tetragonal LaZr2Ir2 (space group I4/mmm), neutral La on the Zr site, 25-atom host supercell / r2SCAN-L / density of states within about 0.4 eV of the Fermi energy 0.785 states/eV per atom
tetragonal Fe4TiSi3 (space group P4/mmm), Sn substituting for Si (site 1 of 3), substitution level 1/12 / r2SCAN / unit cell dimension a 3.962 Å / lattice constant c 5.596 Å / average nearest-neighbor distance at the 8-coordinate dopant site 2.470 Å / change in average atomic volume 2.760 %
cubic Ti3Sb (space group Pm-3m), (111) surface, 11.8 Å slab / PBEsol+DMFT / theoretical VBM–CBM gap 0.0 eV [lab value: bulk Ti3Sb (A15, Pm-3n): band gap = 0 eV (a metal, no gap)]
rhombohedral La2NiTiO6 (space group R-3), neutral O-site vacancy, 30-atom host supercell / r2SCAN (remark: not the ground state) / total spin magnetic moment of the cell 6 μ_B / largest on-site spin moment 1.658 μ_B
FePd2Ni7 (space group P2/m), Cu substituting for Pd, 1 in 6 / HSE06 / density of states within about 0.4 eV of the Fermi energy 0.315 states/eV per atom / spin polarization near the Fermi level -31.35 % / largest on-site spin moment 3.420 μ_B
orthorhombic HfCoSi3 (space group Cmmm) / r2SCAN / density of states within about 0.2 eV of the Fermi energy 0.260 states/eV per atom
triclinic Ti4CO5 (space group P-1), neutral O-site vacancy (site 1 of 3), 30-atom supercell, referenced to the pure elements / r2SCAN / E_form 5.6 eV
TaNbW2S8 (space group P3m1), neutral W vacancy (site 2 of 2), 36-atom cell, from the pure elements / rev-vdW-DF2 (remark: doubtful: it includes the strain energy of another functional's geometry) / E_form 5.6 eV
tetragonal NbMo11Al4 (space group I-42m), neutral Nb on the Mo site (site 3 of 3), 32-atom host supercell / r2SCAN / mean outward displacement of first-shell atoms from the defect site 0.011 Å / max. displacement of host atoms 0.018 Å
trigonal SrAuSi (space group P-3m1), Ba substituting for Sr, substitution level 1/18 / MACE-MPA-0 (machine-learned potential) / substitution energy E_sub 0.2 eV
Fe3Co2Pt4Ni (space group Pmm2) / PBEsol / bulk modulus 234 GPa
InGa6Sb7 (space group P1), neutral Ga vacancy (site 5 of 6), 28-atom cell, from the pure elements / r2SCAN / E_form 2.5 eV
orthorhombic Ga7AsSb6 (space group Imm2), S substituting for Sb (site 3 of 3), substitution level 1/12 / r2SCAN (remark: doubtful) / substitution energy E_sub 0.0 eV
MgHg2Se3 (space group Imm2), (100) surface, 8.6 Å film / EV93 / conduction band minimum below the vacuum level 3.9 eV
ScCu4Ga3O8 (space group P2/m), Al substituting for Ga (site 3 of 3), 1 in 6 / PBEsol / substitution energy E_sub -2.7 eV
orthorhombic NbW3Se8 (space group Pmm2), I substituting for Se (site 2 of 4), substitution level 1/16 / HSE06+D3(BJ) (remark: doubtful: it includes the strain energy of another functional's geometry) / substitution energy E_sub 0.9 eV